{"compound": "Y2CN2O2(11-20)", "space_group": "P-3m1, #164", "system": "film 5.5 angstroms in thickness", "method": "MVS", "ionization potential (IP) [eV]": 4.65}
{"compound": "Na2NiPbO4", "space_group": "P2/m", "system": "F substituting for O (next to 3 Na, 2 Ni and 1 Pb), 6.25% F", "method": "LDA+U", "remark": "doubtful: the moment doesn't fit the electron count, so bands are partly filled on this k-mesh", "total spin magnetic moment of the cell [Bohr magnetons]": 8.483, "maximum spin magnetic moment on a single atom [Bohr magnetons]": 1.688}
{"compound": "LaRhAsO(100)", "space_group": "P4/nmm, #129", "system": "film 6.1 angstroms in thickness", "method": "HSE06", "computed energy band gap [eV]": 0.00}
{"compound": "Ti2Al", "space_group": "P-62m, #189", "method": "HSE06", "electronic DOS in a window of about ±0.4 eV centered on the Fermi energy [states/eV per atom]": 0.439}
{"compound": "Sc2Pt2Ga3Al(010)", "space_group": "Cm, #8", "system": "film 10.5 angstroms in thickness", "method": "r²SCAN", "WF [eV]": 4.45}
{"compound": "MgCd2SSe2(010)", "space_group": "Imm2, #44", "system": "film 12.6 angstroms in thickness", "method": "HSE12", "computed lowest direct band-gap energy E_dir [eV]": 2.914}
{"compound": "MgCu5", "space_group": "C2/m", "system": "(100) surface, 15.5 Å film", "method": "r²SCAN+D3(BJ)-ATM", "computed energy band gap [eV]": 0.00}
{"compound": "MgIn2(10-10)", "space_group": "P-62m, #189", "system": "film 19.4 angstroms in thickness", "method": "SG4", "remark": "doubtful: it includes the strain energy of another functional's geometry", "E_surf [J m-2]": 0.69}
{"compound": "ScAg2CoF7", "space_group": "Imma, #74", "system": "O(F) defect (next to 1 Sc), on 1 of 28 sublattice sites", "method": "r²SCAN+rVV10", "remark": "not the ground state", "total spin magnetic moment of the cell [Bohr magnetons]": 13, "maximum spin magnetic moment on a single atom [Bohr magnetons]": 2.836}
{"compound": "Heusler LiNi2Ge", "system": "neutral Ni(Ge) defect, pure-element reservoirs, 32-atom supercell", "method": "PET-OMat-S (machine-learned potential)", "ΔEf [eV]": 1.65}
{"compound": "UCoGe(010)", "space_group": "Pnma, #62", "system": "film 6.5 angstroms in thickness", "method": "rVV10", "net magnetization [μ_B/atom]": 0.38}
{"compound": "MgBeSe2(110)", "space_group": "I-42d, #122", "system": "film 4.0 angstroms in thickness", "method": "SevenNet-l3i5+D3(BJ) (machine-learned potential)", "E_surf [J m-2]": 0.55}
{"compound": "perovskite YGaO3(100)", "space_group": "Pnma, #62", "system": "film 8.3 angstroms in thickness", "method": "PBEsol", "electron affinity (EA) [eV]": 3.53}
{"compound": "bismuth niobate (BiNbO4)", "space_group": "C2/c, #15", "system": "(010) face, film 11.2 angstroms in thickness", "method": "HISS+SOC", "electron affinity (EA) [eV]": 4.78}
{"compound": "In7As5Sb2", "space_group": "I-4m2, #119", "method": "HSE06", "computed energy separation between the highest filled and lowest empty states [eV]": 0.156}
{"compound": "SrMn2F6", "space_group": "P-31m", "method": "PBEsol", "maximum spin magnetic moment on a single atom [Bohr magnetons]": 4.351}
{"compound": "TiCu3Ni2", "space_group": "R3m, #160", "method": "PBEsol", "atomic volume [Å³/atom]": 11.9}
{"compound": "Ca2MnBr6", "system": "sheet", "method": "LDA", "electron affinity (EA) [eV]": 4.64}
{"compound": "Y2HfN3", "space_group": "I4/mmm", "system": "Bi substituting for Y, 1 in 10", "method": "r²SCAN+D3(BJ)-ATM+SOC", "electronic DOS in a window of about ±0.4 eV centered on the Fermi energy [states/eV per atom]": 0.179}
{"compound": "calcium selenite (CaSeO3)", "space_group": "P21/c, #14", "system": "In(Se) defect, on 1 of 8 sublattice sites", "method": "r²SCAN", "ΔE_sub [eV]": 1.39}
{"compound": "TiTa5Pt2", "space_group": "P-4m2", "system": "neutral Pt vacancy, 32-atom cell", "method": "PBEsol", "electronic DOS in a window of about ±0.4 eV centered on the Fermi energy [states/eV per atom]": 0.820}
{"compound": "VNbO4(001)", "space_group": "I41/a, #88", "system": "film 10.1 angstroms in thickness", "method": "HISS", "ionization potential (IP) [eV]": 7.06}
{"compound": "Co8Ge", "space_group": "I4/mmm", "system": "neutral C interstitial, 27-atom cell", "method": "PBEsol", "electronic DOS in a window of about ±0.4 eV centered on the Fermi energy [states/eV per atom]": 1.081, "degree of spin polarisation around EF [%]": -45.46, "total spin magnetic moment of the cell [Bohr magnetons]": 30.88, "maximum spin magnetic moment on a single atom [Bohr magnetons]": 1.542}
{"compound": "YbGa(110)", "space_group": "Pm-3m, #221", "system": "film 12.4 angstroms in thickness", "method": "r²SCAN", "average nearest-neighbor distance [Å]": 3.031, "distance between the top and bottom atomic planes of the slab [Å]": 10.31, "shortest interatomic distance [Å]": 3.022}
{"compound": "SrAu8Ag3", "space_group": "Cm", "system": "Li substituting for Ag (next to 3 Ag, 12 Au and 1 Sr), 1 in 9", "method": "r²SCAN", "ΔE_sub [eV]": -0.97}
{"compound": "Zr2TiGeO8(010)", "space_group": "Imm2, #44", "system": "film 9.9 angstroms in thickness", "method": "HSE06", "ionization potential (IP) [eV]": 8.16}
{"compound": "TiZrCN", "space_group": "R3m, #160", "system": "Se(N) defect, on 1 of 7 sublattice sites", "method": "PBEsol", "electronic DOS in a window of about ±0.4 eV centered on the Fermi energy [states/eV per atom]": 0.313}
{"compound": "InAl7PAs7", "space_group": "Cm", "system": "neutral P-on-As antisite (site 2 of 5), 32-atom cell, from the pure elements", "method": "HSE06", "remark": "doubtful: it includes the strain energy of another functional's geometry", "ΔEf [eV]": -0.09}
{"compound": "Ga2NP", "system": "(110) surface slab, approximately 9 Å thick, indexed in the ordered unit cell, with Sb on the outermost P sites", "method": "LDA", "electron affinity (EA) [eV]": 4.03}
{"compound": "MgTiZn2", "space_group": "P4/mmm, #123", "system": "Hg(Zn) defect, on 1 of 16 sublattice sites", "method": "PBEsol", "electronic DOS in a window of about ±0.4 eV centered on the Fermi energy [states/eV per atom]": 0.584}
{"compound": "LaRh3Ga2", "space_group": "P6/mmm, #191", "system": "neutral V(Ga) defect, simulation box of 36 atoms", "method": "BEEF-vdW", "electronic DOS in a window of about ±0.4 eV centered on the Fermi energy [states/eV per atom]": 0.526}
{"compound": "Hf3Zr3PdSb2", "space_group": "P31m, #157", "system": "neutral V(Zr) defect, simulation box of 27 atoms", "method": "r²SCAN", "electronic DOS in a window of about ±0.4 eV centered on the Fermi energy [states/eV per atom]": 0.750}